DFT results

Compound, Case, Method, Remark, Result
H3O⁺-promoted hydrolysis of the Si–F bond of Si(OH)3-F in aqueous acid, "2 additional explicit H₂O, etchant at 1 mol L⁻¹, associative reaction path", ωB97M-V/SMD//B3LYP-D4, "this method missed its lab check; probably too high, as the hydronium must stay beside the bond", "electronic complexation energy (reactant complex minus separated reactants) -29.3 kJ/mol; electronic energy of TS1 (Si–O bond formation) relative to the isolated reactants -12.5 kJ/mol; E_el(adduct intermediate) − E_el(separated reactants) -17.4 kJ/mol; E_el(TS2, Si–F breaking and 2 H transfers) − E_el(separated reactants) 46.0 kJ/mol; relative electronic energy of the product complex (separated reactants set to zero) 11.2 kJ/mol"
monoclinic hafnium oxide, "W substituting for Hf next to Zr substituting for Hf (WHf–ZrHf), charge +1, spin 1/2, about C1 symmetry, nucleus: W with 7 O at 1.91 to 2.21 Å, part of the defect and with the most spin", PBEsol on HSE06 geometries, -, atomic spin population (Voronoi partitioning) 0.694 electrons